Computed values

formula & symmetry & system & method & remark & calculated bandgap energy [eV] \\
\hline
GaSrB$_2$S$_5$O & No. 1 & - & hybrid DFT (HSE06) & - & 0.00 \\
CsKH2I4 & I422 & at 2 GPa & DD-RSH-CAM & - & 5.68 \\
Sb$_2$Se$_2$Te & No. 12 & - & HSE06+D3(BJ) & - & 0.44 \\
BeMgGe$_2$P$_4$ & No. 82 & - & rSCAN & - & 1.47 \\
Zn$_2$CuAg & No. 139 & - & HISS & - & 0.00 \\
Pb$_4$PtPd$_3$ & No. 6 & lattice fixed to that of Pd$_3$PtSn$_4$ & DFT (PBEsol) & - & 0.00 \\
Sn$_3$Si$_6$C & No. 44 & (001)-plane biaxial strain: +1% & TASK & - & 0.00 \\
Zn$_2$Hg$_3$CdTe$_6$ & No. 156 & - & r2SCANh & - & 0.75 \\
CuPN$_2$ & No. 122 & - & hybrid DFT (HSE06) & - & 3.29 \\
Ga$_4$InAs$_4$Sb & No. 44 & - & hybrid DFT (HSE06) & - & 0.70 \\
Ga$_2$AgPd$_2$ & No. 164 & - & hybrid DFT (HSE06) & - & 0.00 \\
CdPb$_3$Te$_4$ & No. 47 & under biaxial strain of +2% in the (001) plane, other dimensions fixed & DFT (r2SCAN) & doubtful: the gap is so narrow that the bands may be crossed or inverted & 0.03 \\
Ge5SiN8 & F-43m & +1.5% biaxial strain in the (111) plane & DFT (PBEsol) & - & 1.70 \\
L12 CrPt3 & Pm-3m & +1.5% biaxial strain in the (001) plane, other dimensions held & DFT (r2SCAN) & - & 0.00 \\
CdNa$_2$I$_4$ & No. 121 & - & hybrid DFT (HSE06) & - & 4.23 \\
Y4PAsBi2 & P2/m & - & DFT (PBEsol) & - & 0.00 \\
BiSbIn$_2$O$_6$ & No. 31 & +2% uniaxial deformation along [001] & hybrid DFT (HSE06) & - & 3.08 \\
CdLi$_2$I$_4$ & No. 12 & - & LC-ωPBE & - & 8.10 \\
ZnAuHfSc & No. 99 & - & DFT (r2SCAN) & - & 0.00 \\
BSe (boron monoselenide) & No. 166 & (0001)-plane biaxial strain: +2% & HSE06+D3(BJ) & - & 2.49 \\
Sc2PbSnO6 & R3 & +2% biaxial strain in the (0001) plane & DD-r2SCANH & - & 4.09 \\
HfZrO$_4$ (HZO) & No. 119 & - & WC & - & 4.00 \\
HfTiGeSi3 & C2 & - & HISS & - & 0.00 \\
GaIn$_3$P$_3$As & No. 8 & under biaxial strain of +2.4% in the (001) plane, other dimensions fixed & GW (G0W0 from r2SCAN) & - & 0.79 \\